Within GAM, ordered Cd₀.₈Zn₀.₂O(112̄0) [R3m, #160] (7.0 Å thick film) is found to have an ionisation energy of 5.73 eV.